First-principles data

- clean TiN(100) vs. amorphous Si3N4 (4.3 NH2/nm², 4.3 NH/nm²), initial uptake of (2,4-dimethylpentadienyl)(ethylcyclopentadienyl)ruthenium after the inhibitor bis(dimethylamino)dimethylsilane (100 Pa; a full layer wherever it stays), P_prec = 10 Pa: transition-state theory on r²SCAN+rVV10 (no better than guessing on published processes) (remark: this method missed its lab check on sticking probabilities; first steps on ideal surfaces, not a film's selectivity; one patch of a glass that a learned potential made; the limits are for a further step that takes 1 s or no time; the slab has a lower form; this approach missed its lab check on selectivity; uptake on Si3N4 may be too low; uptake on TiN(100) may be too low) lower bound on log₁₀(r_TiN(100)/r_Si3N4) at 350 °C 3.8, upper limit of the common logarithm of the ratio of the uptake rate on the (100) surface of TiN to that on Si3N4 at 350 °C 7.6